We ran r2SCAN+U on CuMg30FeO32 (P4/mmm) and found that its E_VBM − E_VBM(opposite spin) is 0.30 eV and its energy separation between the spin-up and spin-down conduction band minima is 3.18 eV.
When Ag2Cu(SeO3)2 (C2/m, #12) is calculated with r2SCAN+U+rVV10, the E_VBM − E_VBM(opposite spin) is 0.17 eV and the energy separation between the spin-up and spin-down conduction band minima is 1.47 eV.
When NaCu2CmF8 (I422, #97) is calculated with r2SCAN+U, the E_VBM − E_VBM(opposite spin) is 1.19 eV and the energy separation between the spin-up and spin-down conduction band minima is 2.51 eV.
When KCr(CO3)2 (R-3, #148) is calculated with r2SCAN+U, the E_VBM − E_VBM(opposite spin) is 0.49 eV and the energy separation between the spin-up and spin-down conduction band minima is 0.69 eV.
When Tl3UI7 (P1, #1) is calculated with r2SCAN+U, the E_VBM − E_VBM(opposite spin) is 0.01 eV and the energy separation between the spin-up and spin-down conduction band minima is 1.20 eV.
We ran r2SCAN+rVV10 on Cs2OsCl6 (Fm-3m) and found that its E_VBM − E_VBM(opposite spin) is 0.48 eV and its energy separation between the spin-up and spin-down conduction band minima is 1.56 eV.
We ran r2SCAN+U on Hg3UTe2Br6 (C2/m) and found that its E_VBM − E_VBM(opposite spin) is 0.40 eV and its energy separation between the spin-up and spin-down conduction band minima is 0.10 eV.
When CaEu(CN2)Br2 (Cm, #8) is calculated with r2SCAN, the E_VBM − E_VBM(opposite spin) is 3.29 eV and the energy separation between the spin-up and spin-down conduction band minima is 0.27 eV.
We ran r2SCAN on KYbP2O7 (P21/c, #14) and found that its E_VBM − E_VBM(opposite spin) is 0.45 eV and its energy separation between the spin-up and spin-down conduction band minima is 4.44 eV.
When (NH4)2Be2NiF8·6H2O (P21/c) is calculated with r2SCAN+U+rVV10, the E_VBM − E_VBM(opposite spin) is 0.37 eV and the energy separation between the spin-up and spin-down conduction band minima is 0.20 eV.
When Rb2TlMo3F12 (C2/m) is calculated with r2SCAN+U, the E_VBM − E_VBM(opposite spin) is 0.21 eV and the energy separation between the spin-up and spin-down conduction band minima is 0.01 eV.
When RbNa2CeCl6 (R3, #146) is calculated with r2SCAN+U, the E_VBM − E_VBM(opposite spin) is 2.04 eV and the energy separation between the spin-up and spin-down conduction band minima is 0.84 eV.